DFT results

Ga9Ir3Sr2 [C2/c]
functional: r2SCAN
photon-energy span of the hyperbolic band: 0.00 eV
CIELAB chroma C*ab: 8
lightness index L*: 72
redness (a*): 2
b* value: -8
smallest principal plasma frequency ħω_p: 1.79 eV

Nb5Sb4(110) [I4/m]
functional: r2SCAN
electron work function: 4.18 eV

ZnGa4Sb4Te [R3m]
functional: r2SCAN+rVV10
computed Eg (direct): 0.57 eV

BiRuO5 [P1]
functional: r2SCAN+rVV10
computed E_gap: 0.28 eV

scheelite-type WSrO4
functional: HSE06
mean atomic volume: 14.8 A^3/atom

TiV2C2 [Immm], (103) surface
functional: r2SCAN
electron work function: 4.16 eV

Sb2Te3 [R-3m], (0001) surface
functional: r2SCAN+rVV10
valence band maximum below the vacuum level: 4.91 eV

TaMgLaCaO6(001) [Pc]
functional: r2SCAN
γ_surf: 1.44 J/m²

Gd2SrO4 [Pnma]
functional: r2SCAN, with HSE06's ε∞
wavenumber of the highest vibrational mode at the Brillouin zone center with TO–LO splitting: 612 cm-1
static birefringence: 0.92

Nb4GaB [Cmcm], spin-orbit: if heavy
functional: linear response in r2SCAN
electron-phonon coupling parameter λel-ph: 0.452

ZnBeO2 [Pna21], (100) surface
functional: r2SCAN
γ_surf: 1.20 J/m²

AuZnGa [F-43m]
functional: r2SCAN, for its lowest face
surface energy: 0.79 J/m²
Φ: 4.29 eV

NdNa3Br6(20-25) [R-3]
functional: r2SCAN+rVV10
remark: perhaps lowered by a distortion
γ_surf: 0.29 J/m²

ordered Hf0.5Ti0.5C [R-3m]
functional: r2SCAN+rVV10
net magnetization: 0.00 μB/atom

Zn2MnTa2O8 [C2/c]
functional: r2SCAN+U
heat of formation: -2.60 eV/atom

Ho4GaSe3 [I4/mmm]
functional: r2SCAN+rVV10
incompressibility: 82 GPa

MoF3 [R-3c]
functional: r2SCAN+U
phonon mean free path at 50% cumulative lattice thermal conductivity at 300 K (BTE, r2SCAN+U): 24.4 nm
4-phonon to total scattering rate ratio τ_4ph⁻¹/τ_tot⁻¹ for heat-carrying modes (phonon BTE, r2SCAN+U, 300 K): 11.5 %

MoLu2Ba3O9 [P-3m1]
functional: DD-r2SCANH with spin-orbit coupling
excess of the smallest direct bandgap over the fundamental bandgap at the DD-r2SCANH level: 0.00 eV

GaAg2BO4 [I-4]
functional: r2SCAN+rVV10
modulus of rigidity (G): 31 GPa
elastic modulus (E): 86 GPa

Bi2Sn3Ga2 [Pnnm]
functional: r2SCAN+rVV10
net magnetization: 0.00 μB/atom

PtK2Se2 [Immm]
functional: r2SCAN+rVV10
lattice contribution to the thermal conductivity at 300 K, maximized over direction (Boltzmann equation, r2SCAN functional): 6.17 W/m·K

SrO3 [Aea2]
functional: TASK
computed difference between the minimum direct gap and the fundamental gap with the TASK functional: 0.00 eV

Mg5In2 [Ibam]
functional: r2SCAN, from the optical spectrum
intraband plasma frequency: 5.26 eV

Ag2CaSe2 [P-3m1]
functional: HSE06 with spin-orbit coupling
signed inversion gap at the HSE06 level (positive if normal, negative if inverted): 1.42 eV
HSE06 band gap including spin–orbit coupling: 1.42 eV
HSE06 topological band gap: 0.00 eV